[MACE-MPA-0 (machine-learned potential)] AgCu (C2/m): V/N = 15.1 Å³ per atom